Relaxed structures from a DFT study of the aqueous cleavage of the Si-O bond of Si(CH3)2(OH)-OSi(OH)3 (a cluster model of a low-k organosilicate) by water (helped by NH3); 3 further explicit waters

They can include metastable forms and fragments. Learned potentials proposed many of the starting structures.

The reactants' complex (2 C, 21 H, 1 N, 9 O and 2 Si atoms, singlet), relaxed in B3LYP-D4 in a continuum of water:
35
pbc="F F F"
C 2.721 0.009 -2.602
Si 2.345 0.188 -0.796
C 3.728 0.943 0.182
O 1.999 -1.348 -0.235
O 1.002 1.125 -0.581
Si -0.632 1.007 -0.406
O -1.036 0.274 0.959
O -1.175 2.551 -0.534
O -1.232 0.197 -1.728
O -3.574 3.086 0.652
N -2.08 -2.162 0.619
O 0.848 -1.097 2.198
O -3.033 1.114 2.446
O -0.188 -2.419 -1.512
H 3.608 -0.627 -2.758
H 1.871 -0.447 -3.135
H 2.922 0.994 -3.053
H 3.473 0.981 1.254
H 3.929 1.972 -0.159
H 4.654 0.357 0.069
H 1.673 -1.367 0.705
H -1.73 -1.161 0.803
H -2.066 2.756 -0.156
H -0.941 -0.737 -1.809
H -3.49 2.393 1.357
H -1.976 -2.739 1.459
H -1.498 -2.547 -0.148
H -4.346 2.825 0.127
H -3.064 -2.155 0.336
H 0.137 -0.506 1.804
H 1.358 -0.531 2.797
H -2.235 0.798 1.918
H -2.673 1.46 3.276
H 0.677 -2.166 -1.105
H 0.023 -3.019 -2.243

The products' complex (2 C, 21 H, 1 N, 9 O and 2 Si atoms, singlet), relaxed in B3LYP-D4 in a continuum of water:
35
pbc="F F F"
C -2.322 -1.79 -1.759
Si -1.813 -0.091 -1.235
C -2.934 1.272 -1.811
O -1.749 -0.102 0.429
O 2.106 -1.037 1.532
Si 2.743 -0.851 0.087
O 1.801 -1.48 -1.124
O 3.117 0.719 -0.287
O 4.18 -1.676 0.009
O 0.922 2.337 -0.764
N -0.253 -2.18 1.652
O 1.396 0.933 3.057
O -0.278 0.16 -1.839
O -0.481 2.027 1.527
H -1.606 -2.543 -1.391
H -2.363 -1.863 -2.858
H -3.319 -2.039 -1.362
H -2.564 2.252 -1.465
H -2.988 1.298 -2.912
H -3.954 1.134 -1.417
H -1.366 0.698 0.875
H 1.024 -0.94 -1.403
H 2.372 1.341 -0.449
H 4.652 -1.648 -0.836
H 0.972 3.231 -1.133
H 0.402 2.402 0.077
H 0.749 -1.754 1.619
H -0.289 -3.044 1.102
H -0.911 -1.483 1.242
H 1.729 0.183 2.458
H 2.158 1.516 3.191
H 0.15 1.019 -1.592
H -0.527 -2.391 2.616
H 0.211 1.673 2.16
H -0.966 2.717 2.004

An intermediate (2 C, 21 H, 1 N, 9 O and 2 Si atoms, singlet), relaxed in B3LYP-D4 in a continuum of water:
35
pbc="F F F"
C 1.248 -1.635 -1.821
Si -0.045 -0.514 -1.036
C -1.749 -0.341 -1.819
O 0.623 1.014 -1.873
O 0.325 0.263 0.407
Si 0.017 1.307 1.588
O -0.379 0.524 2.976
O -1.234 2.294 1.198
O 1.391 2.141 1.92
O -2.304 -1.177 2.067
N 1.06 -2.135 2.13
O 2.593 2.257 -0.535
O -0.651 -1.915 0.091
O -0.94 3.101 -1.37
H 0.887 -2.669 -1.939
H 1.593 -1.271 -2.801
H 2.13 -1.674 -1.156
H -2.397 0.234 -1.135
H -2.23 -1.32 -1.97
H -1.728 0.193 -2.781
H 1.89 1.795 -1.078
H -1.145 -0.093 2.845
H -1.214 2.657 0.273
H 1.938 2.28 1.105
H -1.755 -1.503 1.296
H -2.505 -1.968 2.589
H 2.025 -1.994 1.817
H 1.001 -3.019 2.646
H 0.791 -1.357 2.748
H 2.673 3.14 -0.923
H 0.73 0.905 -2.829
H 0.394 -2.138 1.284
H -0.914 -2.711 -0.391
H -0.366 2.322 -1.638
H -1.753 3.007 -1.887
